DFT results

At the r²SCAN level, the neutral silicon vacancy (10-fold site) in monoclinic ordered Hf0.5Ti0.5V4Si3 in C2, #5 (calculated in a cell of 32 atoms) shows an avg. 1NN radial relaxation around the defect (+ outward, − inward) of -0.060 Å and a maximum host-atom displacement of 0.091 Å.
At the HSE06 level, neutral arsenic on the gallium site (next to 4 P) in orthorhombic Ga6P4SbAs in C222, #21 (calculated in a cell of 48 atoms) shows an avg. 1NN radial relaxation around the defect (+ outward, − inward) of 0.137 Å and a maximum host-atom displacement of 0.154 Å.
At the r²SCAN level, the neutral gallium vacancy (site 3 of 6) in triclinic InGa6Sb7 in P1, #1 (calculated in a cell of 28 atoms) shows an avg. 1NN radial relaxation around the defect (+ outward, − inward) of -0.262 Å and a maximum host-atom displacement of 0.287 Å.
At the r²SCAN level, the neutral sulfur vacancy in rhombohedral AuAlS2 in R-3m, #166 (calculated in a cell of 64 atoms) shows an avg. 1NN radial relaxation around the defect (+ outward, − inward) of -0.483 Å and a maximum host-atom displacement of 1.970 Å.
According to r²SCAN, the neutral carbon vacancy in trigonal AlMoCN in P3m1, #156 (calculated in a cell of 36 atoms) has an avg. 1NN radial relaxation around the defect (+ outward, − inward) of -0.165 Å and a maximum host-atom displacement of 0.240 Å.
According to r²SCAN, the neutral bismuth vacancy (site 1 of 3) in monoclinic RhAu2Bi4 in C2/m, #12 (calculated in a cell of 28 atoms) has an avg. 1NN radial relaxation around the defect (+ outward, − inward) of -0.034 Å and a maximum host-atom displacement of 1.000 Å.
At the r²SCAN level, neutral tin on the hafnium site (site 2 of 3) in triclinic Hf5C3Sn2 in P-1, #2 (calculated in a cell of 30 atoms) shows an avg. 1NN radial relaxation around the defect (+ outward, − inward) of 0.102 Å and a maximum host-atom displacement of 0.137 Å.
At the r²SCAN level, a neutral Zn-on-Sc antisite in ScZnRhO4 in Imma (28-atom cell) shows an avg. 1NN radial relaxation around the defect (+ outward, − inward) of 0.002 Å and a maximum host-atom displacement of 0.067 Å.